DFT results

| Crystal | Case | Theory | Remark | Result |
|---|---|---|---|---|
| the aqueous equilibrium [Zn(C2O4)(H2O)4] + C2O4²⁻ ⇌ [Zn(C2O4)2(H2O)]²⁻ + 3 H2O | ligand, in any protonation state: oxalate | r2SCAN-D4/SMD//B3LYP-D4 with no outer waters | the same calculation in ωB97M-V/SMD missed its lab check; the method's mean absolute error on like measurements is 8.8 log units | log10 of the binding constant at 25 °C 11.2 |
| free pair of neutral potassium and zirconium atoms | lowest electronic state found, head-on collision, vs. center-of-mass energy | scalar-relativistic r2SCAN | not checked against measurements | distance of closest approach (at 300 eV) 0.813 Å; distance of closest approach (at 1000 eV) 0.557 Å; distance of closest approach (at 3000 eV) 0.3817 Å |
| thermal ALD of Ni2Si on Ni-terminated δ-Ni2Si(100) (axes b < a < c) from Ni(CH2CHCH2)Cp, then SiCl4, then H2 | doses: 10 Pa for 2 s then 100 Pa for 10 s then 100 Pa for 10 s, with 5 s purges | a mean-field microkinetic model on optB88-vdW//rev-vdW-DF2 (worse than guessing on published processes) | this model missed its lab check; growth from the precursor alone may be false; the precursor already loosens a ligand as it lands; the model has no sink for the precursor's carbon, so any that stays limits growth; self-limited growth; the amount may depend on the film's assumed reach | net Ni growth per cycle (300 °C) 2.8 atoms/nm²; net Si growth per cycle (300 °C) 1.3 atoms/nm²; net Ni growth per cycle (400 °C) 2.6 atoms/nm²; net Si growth per cycle (400 °C) 1.2 atoms/nm² |
| substrate-free Hf$_{0.5}$Zr$_{0.5}$O$_2$ film with a thickness of 8 cation layers, cut parallel to the (011) plane of the polar Pca21 crystal | polar c axis, layer-by-layer Hf/Zr ordering, NH$_2$⁻ and H⁺ adsorbed on the positive and negative faces respectively, each at 1 per 37 Å² | r2SCAN on r2SCAN+rVV10 geometries | not checked against measurements; rough, as the bare film leaves this phase | energy change from the bare film (per pair of charges put on the faces, taking up NH3, negative if favorable) -0.399 eV |
| amorphous Al2O3 on amorphous InGaZnO4 | O atom (bonded to 3 Al at 1.73 to 1.93 Å; 2.2 Å from the defect's centre; 2.3 Å into the amorphous Al2O3 from the interface) at an O vacancy (charge +2; 0.4 Å into the amorphous Al2O3 from the interface) in a stack | r2SCAN ΔSCF on HSE06 geometries | atoms' shifts narrowly missed their lab check; one small model of the interface; includes a wider rearrangement of the stack; atoms move off their sites; the band offset between the layers probably has the wrong sign | core-level O 1s binding-energy shift (relative to the mean line inside the amorphous InGaZnO4 without the defect) 1.19 eV |
| In-Ga-O in the amorphous phase (In:Ga at. ratio 1:1) | In atom (bonded to 5 O and 1 H; to 6 O without the defect; 2.02 Å from the defect) at an O vacancy holding two H (charge 0; as two H on metals; the missing O was bonded to 1 In and 2 Ga; nearest metals Ga at 1.9 Å, Ga at 2.0 Å, In at 2.2 Å, In at 3.5 Å and Ga at 3.7 Å) | r²SCAN | not checked against measurements; a learned potential made the glass; with the core hole its sign may differ | initial-state In 1s binding-energy shift (relative to its element's mean in the defect-free film) 0.08 eV; initial-state In 1s binding-energy shift (relative to the same atom without the defect) 0.40 eV |
| In–N bond cleavage in In(OH)$_2$(H$_2$O)-NH$_2$ (a cluster model of InN) by H$_3$PO$_4$ in aqueous solution | with 3 extra explicit water molecules and 1 M etchant, route where the new group first attaches to the metal | ωB97M-V/SMD//B3LYP-D4 | this method missed its lab check; the metal has fewer neighbors than in many solids, so may react far more easily than its film; the metal may hold too few waters; ωB97M-V's barriers on metals are below measured ones | Gibbs energy barrier at 25 °C (largest rise from the reactants or any minimum reached first) 62.7 kJ/mol; log10 of the Eyring rate per bond in s⁻¹ (25 °C, 1 mol/L of etchant) 1.8 |
| amorphous Al2O3 with 7.2 OH per nm² | reaction O-[C3H9Si]* + Mo(NtBu)2(NMe2)2 → O-Mo(NtBu)2(NMe2)* + [C3H9Si]NMe2 (Mo(NtBu)2(NMe2)2 = bis(tert-butylimido)bis(dimethylamido)molybdenum) at a full inhibitor layer of (dimethylamino)trimethylsilane (bound by SiMe3(NMe2) + H* → SiC3H9* + C2H7N; 2.7 per nm²), less one molecule per cell,, 1.11 nm² cell, gas at 10 Pa | transition-state theory on optB88-vdW//r2SCAN+rVV10 | not checked against measurements; crowded by its periodic images; one patch of a glass that a learned potential made; the slab has a lower form; with estimated vibrations | log10 of the net rate per site in s⁻¹, ignoring competing reactions (150 °C) -10.8; log10 of the net rate per site in s⁻¹, ignoring competing reactions (250 °C) -9.0; log10 of the net rate per site in s⁻¹, ignoring competing reactions (350 °C) -8.4 |
| methylated amorphous SiO2 (a model of SiOCH), with 2.8 Si-CH3 and 1.4 OH per nm² | reaction Ru(tmm)(CO)3 → Ru(tmm)(CO)2* + CO (Ru(tmm)(CO)3 = tricarbonyl(trimethylenemethane)ruthenium) at a full inhibitor layer of octylphosphonic acid (bound by OctPO3H2 + OH* → PC8H18O3* + H2O; 0.7 per nm²), 1.45 nm² cell, gas at 10 Pa | transition-state theory on ωB97M-V//r2SCAN+rVV10 | not checked against measurements; a spectator ligand has slipped on or left its metal; from a constrained structure, not a true saddle; one patch of a glass that a learned potential made; the constraint may raise the top; the slab may have a lower form; the true top may be higher; with estimated vibrations | log10 of the net rate per site in s⁻¹, ignoring competing reactions (150 °C) -18.9; log10 of the net rate per site in s⁻¹, ignoring competing reactions (250 °C) -15.4; log10 of the net rate per site in s⁻¹, ignoring competing reactions (350 °C) -13.0 |
| cyclo[C(CHC)CCCHCH]_ad → CCHCHC(C)CHC_ad on the (111) surface of Ir | - | optB88-vdW//rev-vdW-DF2 | not checked against measurements | reaction energy (each species adsorbed separately) -0.80 eV |
| one W atom on free-standing monolayer 1H-MoTe2 with one Mo vacancy | - | HSE06+rVV10 on r2SCAN+rVV10 geometries | not checked against measurements; a trap on the path costs more to leave; leaving the opening costs more | barrier to pass through the sheet from where it lands 0.01 eV |
| O-loss channel forming MoOF⁻ in DEA to gaseous MoO$_2$F | - | CCSD(T)//ωB97X-D3(BJ) | not checked against measurements; some of this molecule's thresholds have a large triples correction | thermochemical threshold energy at 0 K 4.97 eV |